Q: What does r²SCAN+rVV10 give for the (211) face of CuInMg<sub>2</sub>S<sub>4</sub> (I-42m, No. 121)?
A: The surface energy γ is 0.85 J m⁻².

Q: What does DFT (r2SCAN) give for the (11-1) face of As<sub>3</sub>GeInZn (Cm, No. 8)?
A: The surface energy γ is 0.69 J m⁻².

Q: What does DFT (r2SCAN) give for the (201) face of MoRe<sub>5</sub>Ti<sub>4</sub> (P4/mmm, No. 123)?
A: The surface energy γ is 3.36 J m⁻².

Q: What does DFT (r2SCAN) give for the (001) face of Hg<sub>2</sub>MgO<sub>3</sub> (Cmc2<sub>1</sub>, No. 36)?
A: The surface energy γ is 0.66 J m⁻².

Task: estimate the r²SCAN+rVV10 result for the (001) surface of Hg2SeS (P-4m2).
Answer: surface energy γ 0.28 J m⁻²

Q: What does DFT (r2SCAN) give for the (211) face of As<sub>2</sub>LuNi<sub>4</sub> (P4<sub>2</sub>/mnm, No. 136) (spin polarization neglected)?
A: The surface energy γ is 1.46 J m⁻².

Q: What does DFT (r2SCAN) give for the (10-2) surface of KC2O2N5 (P21/c)?
A: The surface energy γ is 0.11 J m⁻².

Task: estimate the DFT-PBEsol result for the (001) face of Co<sub>2</sub>SiZn (P4/mmm, No. 123) (spin polarization neglected).
Answer: surface energy γ 2.21 J m⁻²

Task: estimate the r²SCAN+rVV10 result for the (010) surface of Mg2HgSe3 (Cc).
Answer: surface energy γ 0.47 J m⁻²

Task: estimate the DFT (r2SCAN) result for the (601) surface of Fe8Si (C2/m).
Answer: surface energy γ 2.44 J m⁻²

Task: estimate the DFT (r2SCAN) result for the (001) face of Nb<sub>2</sub>O<sub>11</sub>Sr<sub>6</sub> (P1, No. 1).
Answer: surface energy γ 1.00 J m⁻²

Task: estimate the DFT (r2SCAN) result for the (11-20) surface of Sc3MgNi4 (R-3m) (no spin).
Answer: surface energy γ 1.45 J m⁻²